First-principles data

Calculations on PbSnS2 (P-1) with LDA yield a computed gap between filled and empty levels of 0.023 eV.

Calculations on Si substituting for As (site 3 of 3) in Al7N2As5 (Cm) (1 in 10) with r²SCAN yield a computed gap between filled and empty levels of 0.000 eV.

With optB88-vdW, we obtain for As substituting for Se (site 1 of 7) in In5Ga3TeSe7 (Pm) (14.3% As) a computed gap between filled and empty levels of 0.000 eV.

With PBEsol, we obtain for In substituting for Cd (site 1 of 3) in Cd3HgSe4 (Pm) (1 in 12) a computed gap between filled and empty levels of 0.000 eV.

Calculations on a neutral K vacancy (next to 4 K and 6 Tl) in KTl (Cmce) (periodic cell with 24 atoms) with PBEsol (remark: doubtful: the moment doesn't fit the electron count, so bands are partly filled on this k-mesh) yield a computed gap between filled and empty levels of 0.000 eV.

With BEEF-vdW, we obtain for Cd2Hg2STe3 (Pmm2) a computed gap between filled and empty levels of 0.000 eV.

With HSE06, we obtain for a Cu atom occupying a Ni lattice site in Rb2NiF4 (I4/mmm) (substituted fraction x = 1/4) a computed gap between filled and empty levels of 3.976 eV, a net spin moment of the cell of 1 μB and a largest spin moment on one atom of 1.785 μB.

Calculations on a Sc atom occupying a W lattice site in 2H-tungsten(IV) telluride (P63/mmc) (substituted fraction x = 1/8) with HSE06 yield a computed gap between filled and empty levels of 0.116 eV.

Calculations on a Rh atom occupying a Ta lattice site in tantalum tetratelluride (C2/c) (substituted fraction x = 1/6) with HSE06 yield a computed gap between filled and empty levels of 0.000 eV.

Calculations on V substituting for Pb in PbSe2 (I4/mcm) (25% V) with PBEsol (remark: doubtful: the moment doesn't fit the electron count, so bands are partly filled on this k-mesh) yield a computed gap between filled and empty levels of 0.000 eV.

With PBEsol, we obtain for a neutral As interstitial in In2Ga3As4Sb (I-4m2) (30-atom cell) a computed gap between filled and empty levels of 0.000 eV.

Calculations on a neutral Sn-on-Sb antisite defect in Sn2BiSbSe5 (Cm) (periodic cell with 36 atoms) with PBEsol yield a computed gap between filled and empty levels of 0.000 eV.